According to r2SCAN on HSE06 geometries, a Co substitutional (CoSi) in diamond cubic elemental silicon in Fd$\bar{3}$m (charge 0, spin 1/2, about C3v symmetry, nucleus: Si with 1 Co at 2.31 Å and 3 Si at 2.35 Å, 2.31 Å from the atom with the most spin) (remark: not fully relaxed; may be spin-contaminated; the isotropic part lacks core polarization) has an A$_{iso}$(²⁹Si) of -59.4 MHz and an anisotropic ²⁹Si hyperfine constant b (A∥ = a + 2b) of -13.7 MHz. At the r2SCAN on HSE06 geometries level, the F–F complex ($\mathrm{F_{C}}$–$\mathrm{F_{i}}$) in 4H-carborundum (4H polytype, charge +1, spin 1/2, on the quasi-cubic site of C, about C1 symmetry, nucleus: Si with 1 F at 1.82 Å and 3 C at 1.83 to 1.86 Å, with the most spin) (remark: probably depends on the cell's size; the isotropic part lacks core polarization) shows an A$_{iso}$(²⁹Si) of -58.6 MHz and an anisotropic ²⁹Si hyperfine constant b (A∥ = a + 2b) of -17.8 MHz.